r²SCAN + SOC gives holes in HfGeO4 in I41/amd a thermopower at 900 K for a doping level of 1e+18 cm⁻³ of 860 μV K⁻¹, a thermopower at 900 K for a doping level of 1e+19 cm⁻³ of 662 μV K⁻¹, a thermopower at 900 K for a doping level of 1e+20 cm⁻³ of 464 μV K⁻¹ and a thermopower at 900 K for a doping level of 1e+21 cm⁻³ of 269 μV K⁻¹.

r²SCAN+U predicts that tetragonal manganese iron fluoride Mn2FeF6 in No. 136 has a phonon cutoff frequency of 503 1/cm, a frequency of the highest longitudinal optical (LO) mode at the Γ point of 503 1/cm, an average phonon wavenumber of 245 1/cm, a Debye temperature from the mean phonon frequency of 470 K, a largest gap in the vibrational density of states (VDOS) of 0 1/cm and a ZPVE of 45.6 meV per atom.

r2SCAN gives cubic palladium telluride Pd3Te4 in No. 227 an electron-phonon resistivity at 300 K of 40 μΩ-cm.

HSE06 + SOC predicts that CB electrons in trigonal BaSnTeO6 in No. 163 has a thermopower at 900 K for a doping level of 1e+18 cm⁻³ of -538 μV K⁻¹, a thermopower at 900 K for a doping level of 1e+19 cm⁻³ of -342 μV K⁻¹ and a thermopower at 900 K for a doping level of 1e+20 cm⁻³ of -161 μV K⁻¹.

r²SCAN+rVV10 predicts that triclinic InPSeS3 in No. 1 (absolute temperature 600 K) has a median free path of the heat carriers of 23 nm, a thermal-conductivity-weighted median phonon group velocity of 2.1 km/s and a κ-weighted median phonon relaxation time of 10 ps.

r2SCAN gives Hf2N2S in P-3m1 an average self-force constant of Hf of 307 N/m, an average self-force constant of N of 276 N/m and an average self-force constant of S of 109 N/m.

HSE06 + SOC gives hole-type charge carriers in hexagonal silver copper gallium oxide AgCuGa2O4 in No. 187 a thermopower at 900 K for a doping level of 1e+18 cm⁻³ of 828 μV K⁻¹, a thermopower at 900 K for a doping level of 1e+19 cm⁻³ of 630 μV K⁻¹, a thermopower at 900 K for a doping level of 1e+20 cm⁻³ of 431 μV K⁻¹ and a thermopower at 900 K for a doping level of 1e+21 cm⁻³ of 230 μV K⁻¹.

r²SCAN+rVV10 predicts that monoclinic Cd3AsI2Br in No. 6 (remark: without LO-TO splitting) has a highest-frequency Γ mode without LO–TO splitting of 249 1/cm.